Ta4W2Mo3 [P-3m1], (10-10) surface, 3.9 Å film; GGA-PBEsol; calculated band-gap energy 0.00 eV
TaCoAl2 [P4/mmm]; r²SCAN; calculated band-gap energy 0.00 eV
Pb2CdSnTe4(1 1 0) surface [P4mm], 12.6 Å slab; GGA-PBEsol; calculated band-gap energy 0.00 eV
In2NAs(1 1 0) surface [Pmc21], 6.7 Å slab; HSE; calculated band-gap energy 1.43 eV
Sr2Pt2InSn3(0 1 0) surface [Cm], 6.6 Å slab; GGA-PBEsol; calculated band-gap energy 0.00 eV
ScNb2O6(0 1 0) surface [P21/c], 7.1 Å slab; HSE; calculated band-gap energy 0.00 eV
SrAuIn(0 1 0) surface [Pnma], 4.7 Å slab; HSE; calculated band-gap energy 0.00 eV
CaSc4Ga5 [P4/mmm]; GGA-PBEsol; calculated band-gap energy 0.00 eV
SnPtSSe3 [Cm]; HSE06+D3; calculated band-gap energy 1.04 eV
Ag2AlGaS2Te2 [C2]; GGA-PBEsol; calculated band-gap energy 0.77 eV
Ca2RuH6(1 1 1) surface [Fm-3m], 4.1 Å slab; HSE12s; calculated band-gap energy 3.89 eV
Ta3Mo(1 0 0) surface [I4/mmm], 6.9 Å slab; r²SCAN; calculated band-gap energy 0.00 eV
ZrSe3 [P21/m]; rev-vdW-DF2; calculated band-gap energy 0.40 eV; vs measured: optical gap = 1.25 eV (ZrSe3 type)
MgHgI2 [R-3m], (11-20) surface, 10.2 Å film; GGA-PBEsol; calculated band-gap energy 2.09 eV
WIrRh [P21/m], (010) surface, 6.5 Å film; HSE; calculated band-gap energy 0.00 eV
Ca4PoTe3 [Pm-3m]; WC; calculated band-gap energy 1.44 eV